## Mg₂Lu₂Pt₃ (R3̄m, rhombohedral)
r2SCAN results
formation energy from the elements: -1.07 eV per atom

## Zn₃STe₂ (I2₁2₁2₁, orthorhombic)
PET-OMat-S (machine-learned potential) results
formation energy from the elements: -0.39 eV per atom

## Ba₂SiSe₂S₂ (P2₁/m, monoclinic)
HSE06 results
formation energy from the elements: -1.70 eV per atom

## Pb3ZnS3Se (R3m)
PET-OMat-S (machine-learned potential) results
formation energy from the elements: -0.49 eV per atom

## Co₅PtNi₂ (I4/mmm, tetragonal)
PET-OMat-S (machine-learned potential) results
formation energy from the elements: -0.02 eV per atom

## CoPt₂Ge₄ (C2/m, monoclinic)
PBEsol results
formation energy from the elements: -0.38 eV per atom

## CoNiAg₂ (P6̄m2, hexagonal)
SevenNet-l3i5 (machine-learned potential) results
formation energy from the elements: 0.39 eV per atom

## ordered Ge₀.₈Sn₀.₂Se₀.₄Te₀.₆ (R3̄m, rhombohedral)
PET-OMat-S (machine-learned potential) results
formation energy from the elements: -0.17 eV per atom

## Co₂NiGe (P4/mmm, tetragonal)
HSE06 results
remark: doubtful
formation energy from the elements: -0.24 eV per atom

## Er₂Zr₂O₇ (C2/m, monoclinic)
PBEsol results
formation energy from the elements: -3.41 eV per atom

## Ti₂Mo₅ (C2/m, monoclinic)
PET-OMAD-S (machine-learned potential) results
formation energy from the elements: -0.16 eV per atom

## CaLaNi₄Ge₄ (P4/mmm, tetragonal)
r2SCAN results
remark: doubtful: it includes the strain energy of another functional's geometry
formation energy from the elements: -0.64 eV per atom

## ZnPb₄S₂Se₃ (I4̄m2, tetragonal)
SevenNet-l3i5 (machine-learned potential) results
formation energy from the elements: -0.42 eV per atom

## CaMg₂Au₂ (I4/mmm, tetragonal)
PBEsol results
formation energy from the elements: -0.60 eV per atom

## LaPd₆Pb (P4/mmm, tetragonal)
OFR2 results
formation energy from the elements: -0.53 eV per atom

## Ba₄CoNi₃Ga₈ (Cm, monoclinic)
SevenNet-l3i5 (machine-learned potential) results
formation energy from the elements: -0.44 eV per atom

## Pd₃Al₇ (Im3̄m, cubic)
PBEsol results
formation energy from the elements: -0.56 eV per atom

## LaCuAuSn₂ (I4̄m2, tetragonal)
HSE06 results
formation energy from the elements: -0.59 eV per atom

## Nb₅S₂ (I4/mmm, tetragonal)
optB88-vdW results
remark: doubtful: it includes the strain energy of another functional's geometry
formation energy from the elements: -0.64 eV per atom

## ordered Hg₀.₄Cd₀.₆Te (R3m, rhombohedral)
WC results
formation energy from the elements: -0.25 eV per atom

## Hf2Sn3Te10 (P-3m1)
rev-vdW-DF2 results
formation energy from the elements: -0.37 eV per atom

## NiAuCu₃In (P3m1, trigonal)
PBEsol results
formation energy from the elements: 0.02 eV per atom

## AgCuZnSiSe₄ (I4̄, tetragonal)
r2SCAN results
formation energy from the elements: -0.45 eV per atom

## Ca₃FeRuSe₈ (R3m, rhombohedral)
r2SCAN results
formation energy from the elements: -0.84 eV per atom